Simulation summary

In$_{2}$Hg$_{3}$Te$_{2}$O$_{12}$(111) (space group Pn$\bar{3}$, no. 201) / r2SCAN+rVV10 / surface energy: 1.22 J/m²
Ti$_{5}$N$_{4}$(210) (space group P$\bar{1}$, no. 2) / r2SCAN / surface energy: 1.64 J/m²
ScPd7 (space group Fm-3m), (331) surface / r2SCAN / surface energy: 1.75 J/m²
YRbCs$_{2}$H$_{5}$F(101) (space group I4mm, no. 107) / r2SCAN (remark: perhaps lowered by a distortion) / surface energy: 0.25 J/m²
Cu$_{2}$SiTe$_{3}$(010) (space group Cmc2$_{1}$, no. 36) / r2SCAN / surface energy: 0.28 J/m²
CdTb$_{2}$S$_{4}$(010) (space group Pnma, no. 62) / r2SCAN / surface energy: 0.70 J/m²
Al$_{3}$InSb$_{4}$(110) (space group Pmn2$_{1}$, no. 31) / r2SCAN+rVV10 / surface energy: 0.64 J/m²
ThSc$_{8}$Ca$_{3}$O$_{16}$(010) (space group Pmn2$_{1}$, no. 31) / r2SCAN / surface energy: 1.04 J/m²
CuIr$_{2}$B(010) (space group Cmcm, no. 63) / r2SCAN / surface energy: 1.94 J/m²
ZrSm$_{2}$PbO$_{7}$(100) (space group P4$_{1}$22, no. 91) / r2SCAN (remark: may be polar) / surface energy: 1.31 J/m²
Zr$_{6}$CO$_{2}$(10$\bar{1}$0) (space group P$\bar{3}$1m, no. 162) / r2SCAN / surface energy: 1.66 J/m²
NiAg6Al2 (space group I4/mmm), (110) surface, no spin / r2SCAN / surface energy: 1.14 J/m²
Ti$_{4}$Mg$_{3}$PbO$_{12}$(100) (space group Im$\bar{3}$, no. 204) / r2SCAN / surface energy: 1.72 J/m²
MoW$_{2}$Ta(110) (space group P1, no. 1) / r2SCAN / surface energy: 3.59 J/m²
Cs$_{3}$InO$_{6}$(11$\bar{2}$6) (space group R32, no. 155) / r2SCAN / surface energy: 0.27 J/m²
CdMgAs$_{4}$(110) (space group P222$_{1}$, no. 17) / r2SCAN / surface energy: 0.59 J/m²